DFT results

InAl31N32 (indium aluminum nitride) (space group P-43m, No. 215) was studied in HSE06, where its computed band gap equals 4.50 eV.

Within r2SCAN+rVV10, Ag2ZrTe3 (silver zirconium telluride) (space group C2/m, No. 12) is found to have a computed band gap of 0.56 eV.

In experiments on Bi2GeO5 (orthorhombic, Cmc21), the optical gap is 3.35 eV (powder, nanostructure, from absorption edge near 370 nm, nanosheet microflowers, UV-vis diffuse reflectance). Within r²SCAN, Bi2GeO5 (space group Cmc2_1, No. 36) is found to have a computed band gap of 2.94 eV.

Within PBE0, FeAl8Si7O28 (space group P1, No. 1) is found to have a computed band gap of 3.02 eV.

Within HSE06, Cu2HgSnTe3S (space group Cm, No. 8) is found to have a computed band gap of 0.35 eV.

Within r²SCAN, LiLaN (lithium lanthanum nitride) (space group P4/nmm, No. 129) is found to have a computed band gap of 0.00 eV.

Within HSE06+D3, BaSn2Cl6 (barium tin chloride) (space group P2_1/c, No. 14) is found to have a computed band gap of 4.36 eV.

D03 Fe3Co was studied in r²SCAN, where its computed band gap equals 0.00 eV.

Y8Sc23TiO48 (space group P2) was studied in r²SCAN, where its computed band gap equals 0.80 eV.

Within HSE06, Lu2Cu2O5 (lutetium copper oxide) (space group Pna2_1, No. 33) is found to have a computed band gap of 3.62 eV.

Experimentally, MgTe (P63mc) has a band gap of 3.49 eV (β, wurtzite, direct). wurtzite MgTe was studied in HSE06, where its computed band gap equals 3.36 eV.

UTaC2 (uranium tantalum carbide) (space group R-3m, No. 166) was studied in r²SCAN, where its computed band gap equals 0.00 eV.